{"formula": "rorisite (CaFCl)", "case": "at a pressure of 2.5 GPa", "xc": "PBEsol", "change in volume [%]": -3.708}
{"formula": "ordered HfW0.5Mo1.5N3", "sg": "P3m1", "case": "at a pressure of 6 GPa", "xc": "r2SCAN", "change in volume [%]": -1.772}
{"formula": "ordered K1.5Na0.5SO4", "sg": "P-3m1", "case": "at a pressure of 2.5 GPa", "xc": "PBEsol", "change in volume [%]": -5.848}
{"formula": "Pt8Bi2Te", "sg": "P4/mmm", "case": "at a pressure of 3 GPa", "xc": "PBEsol", "change in volume [%]": -1.625}
{"formula": "Nb3RuCN2", "sg": "I4mm", "case": "at a pressure of 4 GPa", "xc": "r2SCAN", "change in volume [%]": -1.320}
{"formula": "Hf2Ti2VN5", "sg": "I4/mmm", "case": "at 4 GPa", "xc": "PBEsol", "change in volume [%]": -1.347}
{"formula": "AlGaCO", "sg": "R3m", "case": "at a pressure of 20 GPa", "xc": "PBEsol", "change in volume [%]": -11.57}
{"formula": "Na2SeO", "sg": "P-6m2", "case": "at 5 GPa", "xc": "PBE", "change in volume [%]": -13.11}